When Y₄ScCu₅ in No. 123 is calculated with PET-MAD-S 1.6 (machine-learned potential), the enthalpy of formation is -0.2 eV/atom.
We ran SevenNet-l3i5 (machine-learned potential) on NbPtAu in No. 63 and found that its enthalpy of formation is -0.5 eV/atom.